Q: What does DFT (r2SCAN) give for tetragonal MoN₃W₂ in I4/mmm, #139?
A: The formation energy is -0.13 eV per atom.

Q: What does DFT (LDA) give for monoclinic BiSbSe₃ in Cm, #8 (remark: doubtful: it includes the strain energy of another functional's geometry)?
A: The formation energy is -0.29 eV per atom.